First-principles data

Boltzmann equation in r²SCAN+rVV10 run on As₃Hg₄P₅ (space group P1) finished: relative coherence contribution to the lattice thermal conductivity at 300 K (BTE, r2SCAN) = 3.13 %, anisotropy factor κ_lat(max)/κ_lat(min) at T = 300 K from the BTE with the r2SCAN meta-GGA = 1.46, lowest principal lattice thermal conductivity at 300 K from the phonon Boltzmann equation with r2SCAN force constants = 1.39 W/m-K, average phonon broadening relative to mode frequency at 300 K from the BTE with the r2SCAN functional = 1.25 %, average κL at 300 K (BTE, r2SCAN) = 1.62 W/m-K
Boltzmann equation in r²SCAN+rVV10 run on NbF4 (space group I4/mmm) finished: relative coherence contribution to the lattice thermal conductivity at 300 K (BTE, r2SCAN) = 12.00 %, lattice thermal conductivity anisotropy κ_max/κ_min at 300 K (dispersion-corrected r2SCAN) = 3.2, mode-averaged phonon linewidth normalized by frequency at 300 K in r2SCAN with van der Waals corrections = 5.4 %
Boltzmann equation in r²SCAN run on Na7BiMg2HgTeO12 (space group C2) finished: relative coherence contribution to the lattice thermal conductivity at 300 K (BTE, r2SCAN) = 16.88 %, anisotropy factor κ_lat(max)/κ_lat(min) at T = 300 K from the BTE with the r2SCAN meta-GGA = 1.31, lowest principal lattice thermal conductivity at 300 K from the phonon Boltzmann equation with r2SCAN force constants = 2.08 W/m-K, mean relative phonon linewidth at 300 K (r2SCAN) = 2.5 %, orientationally averaged κ_lat at 300 K from r2SCAN = 2.36 W/m-K
Boltzmann equation in r²SCAN+rVV10 run on Ca₅Sb₂Te₂ (space group Cmce) finished: relative coherence contribution to the lattice thermal conductivity at 300 K (BTE, r2SCAN) = 17.19 %, anisotropy factor κ_lat(max)/κ_lat(min) at T = 300 K from the BTE with the r2SCAN meta-GGA = 1.24, lowest principal lattice thermal conductivity at 300 K from the phonon Boltzmann equation with r2SCAN force constants = 0.95 W/m-K, average phonon broadening relative to mode frequency at 300 K from the BTE with the r2SCAN functional = 2.92 %, average κL at 300 K (BTE, r2SCAN) = 1.09 W/m-K
Boltzmann equation in r²SCAN run on BaIn₂La₂O₇ (space group P4₂/mnm) finished: relative coherence contribution to the lattice thermal conductivity at 300 K (BTE, r2SCAN) = 28.83 %, average phonon broadening relative to mode frequency at 300 K from the BTE with the r2SCAN functional = 4.42 %
Boltzmann equation in r²SCAN+rVV10 run on Mg₃S₄V (space group R3̄m) finished: relative coherence contribution to the lattice thermal conductivity at 300 K (BTE, r2SCAN) = 4.00 %, average phonon broadening relative to mode frequency at 300 K from the BTE with the r2SCAN functional = 1.10 %